Va_O–S_O in zinc oxide (ZnO) (charge 0, Cs symmetry, local vibrational mode: the highest of 3, in a phonon gap) was studied in r2SCAN (remark: its lab check passed, but had no case like this), where its harmonic isotope shift for ³²S → ³⁴S at the S atom of the defect equals -7.2 1/cm.